Computed values

| Formula | Symmetry | System | Theory | Result |
|---|---|---|---|---|
| Cu2GaAlO4 | C2/m | - | PBE | unit-cell edge length a 11.61 Å; b lattice parameter 2.948 Å; lattice constant c 5.126 Å; ρ 5.505 g/cc; mean NN distance 1.900 Å; β angle of the conventional unit cell 98.44 deg |
| PdNiGeSi (010) | Pmc2₁, #26 | 17.7 Å film | LDA | near-Fermi-level density of states (DOS, window half-width ≈ 0.2 eV) 0.374 states/eV per atom |
| SnSiO₄ | P2₁, #4 | Ga-for-Sn substitution (GaSn), 1 in 4 | PBEsol | cell spin magnetic moment 1 Bohr magnetons; maximum spin magnetic moment on a single atom 0.120 Bohr magnetons |
| fluorite-type LuH₂ (110) | Fm3̄m, #225 | 5.3 Å film | PBEsol | slab thickness d between the centres of the outermost atoms 3.734 Å; minimum atomic pair distance r_min 2.047 Å |
| TiIrO₄ | Cmmm, #65 | - | PBE | near-Fermi-level density of states (DOS, window half-width ≈ 0.2 eV) 0.374 states/eV per atom |
| tetragonal ZrO₂ (100) | - | 9.1 Å film | PBE | ionization potential (IP) 5.07 eV |
| RuIr | R-3m | (11-20) surface, 5.4 Å film | r2SCAN | surface formation energy 3.11 J/m2 |
| TaSiC₂ (101̄0) | P6₃mc, #186 | 8.3 Å film | PBEsol | calculated electronic band gap 0.00 eV |
| SnSi7 | Cm | - | PBEsol | mean nearest-neighbour (NN) distance of silicon for a coordination number of 4 2.397 Å; mean nearest-neighbour (NN) distance of tin for a coordination number of 4 2.524 Å |
| Ge₂TeSe | R3m, #160 | - | PBE | calculated electronic band gap 0.42 eV |
| MoO2Br2 | Cc | sheet, 1 layer | HSE06@PBE | E_vac − E_CBM 5.29 eV |
| ilmenite-type NaNbO3 | R-3 | - | r2SCAN | single-crystal elastic constant C44 31.07 GPa; Poisson's ratio (Hill) 0.286; longitudinal sound velocity vl (polycrystalline) 5.843 km/s; polycrystalline transverse sound velocity 3.200 km/s; Debye characteristic temperature from elastic data 454.0 K |
| MoAl₅ | C2/c, #15 | Pb-for-Al substitution (PbAl) (next to 10 Al and 2 Mo), 1 in 30 | PBE | substitution energy 2.51 eV |
| PtPdSi₂ (100) | Pmn2₁, #31 | 5.4 Å film | r2SCAN | near-Fermi-level density of states (DOS, window half-width ≈ 0.2 eV) 0.384 states/eV per atom |
| CdZn₄S₅ | R3m, #160 | - | PET-OMAD-S+D3(BJ) (machine-learned potential) | ΔHf -0.81 eV atom⁻¹ |
| Au₅CuSn₆ | R3̄, #148 | - | SevenNet-l3i5 (machine-learned potential) | incompressibility 71 GPa |